CoCuSn2 in No. 164, (10-10)-oriented surface, 6.9 Å film by GGA-PBEsol → surface formation energy 1.22 J m⁻²
W2MoSi6 in No. 21, (001)-oriented surface, 6.6 Å film by r²SCAN+D3(BJ) → surface formation energy 2.63 J m⁻²
MgBC in No. 187, (11-20)-oriented surface, 7.1 Å film by PBE+D3(BJ) (remark: doubtful: it includes the strain energy of another functional's geometry) → surface formation energy 2.14 J m⁻²
Cd2ZnTe3 in No. 156, (11-20)-oriented surface, 9.2 Å film by PET-MAD-S 1.6+D3(BJ) (machine-learned potential) → surface formation energy 0.39 J m⁻²
CoCuSn in No. 194, (11-20)-oriented surface, 6.4 Å film by GGA-PBE (remark: doubtful: it includes the strain energy of another functional's geometry) → surface formation energy 1.04 J m⁻²
TiTaNbC3 in No. 156, (11-20)-oriented surface, 9.3 Å film by LDA → surface formation energy 3.89 J m⁻²
Ga4PAs3 in Cm, (010) surface, 6.0 Å film by MS2 (remark: doubtful: it includes the strain energy of another functional's geometry) → surface formation energy 0.78 J m⁻²
Pt2GeSi in No. 31, (100)-oriented surface, 3.6 Å film by GGA-PBEsol → surface formation energy 1.12 J m⁻²
RuCoNiAl in No. 216, (110)-oriented surface, 4.1 Å film by GGA-PBEsol → surface formation energy 2.25 J m⁻²
PdNi2 in No. 164, (11-20)-oriented surface, 5.3 Å film by MEAM (force field) → surface formation energy 1.74 J m⁻²
Fe3CoNi2 in C2/m, (010) surface, 5.4 Å film by GGA-PBE → surface formation energy 2.34 J m⁻²
TiSiC2 in No. 156, (11-20)-oriented surface, 8.1 Å film by LDA (remark: doubtful: it includes the strain energy of another functional's geometry) → surface formation energy 2.33 J m⁻²
Ga3AlN2P2 in No. 8, (010)-oriented surface, 3.5 Å film by r²SCAN+D3(BJ) (remark: doubtful: it includes the strain energy of another functional's geometry) → surface formation energy 0.83 J m⁻²
rock-salt MgO, (110)-oriented surface, 10.5 Å film by rigid-ion Morse (force field) → surface formation energy 2.02 J m⁻² [observed: MgO (Fm-3m): mean surface energy 1.2 J/m² (298 K)]
LaSb2 in Cmce, (110) surface, 4.4 Å film by WC (remark: doubtful: it includes the strain energy of another functional's geometry) → surface formation energy 0.60 J m⁻²
delafossite PdCoO2, (10-10)-oriented surface, 4.1 Å film by PW91 (remark: doubtful: it includes the strain energy of another functional's geometry) → surface formation energy 1.57 J m⁻²
Ba2Sn in No. 62, (010)-oriented surface, 8.5 Å film by PET-OMAD-S+D3(BJ) (machine-learned potential) → surface formation energy 0.69 J m⁻²
anti-Ruddlesden–Popper Ca4As2O in No. 139, (100)-oriented surface, 11.2 Å film by PET-MAD-S 1.6 (machine-learned potential) → surface formation energy 1.05 J m⁻²
Li2Zn2PAs in R3m, (11-20) surface, 6.2 Å film by PET-OMat-S (machine-learned potential) → surface formation energy 0.52 J m⁻²
In in No. 229, (110)-oriented surface, 7.9 Å film by GGA-PBEsol → surface formation energy 0.39 J m⁻² [observed: In (I4/mmm): mean surface energy 0.6 J/m²]
M'-YTaO4, (010)-oriented surface, 5.5 Å film by LDA (remark: doubtful: it includes the strain energy of another functional's geometry) → surface formation energy 0.97 J m⁻²
HfZr2N3 in No. 139, (110)-oriented surface, 6.8 Å film by r²SCAN (remark: doubtful: it includes the strain energy of another functional's geometry) → surface formation energy 1.55 J m⁻²
TiTaSi4 in Amm2, (010) surface, 5.3 Å film by GGA-PBE (remark: doubtful: it includes the strain energy of another functional's geometry) → surface formation energy 1.93 J m⁻²
rhombohedral As, (11-20)-oriented surface, 5.7 Å film by vdW-DF2 (remark: doubtful: it includes the strain energy of another functional's geometry) → surface formation energy 0.51 J m⁻²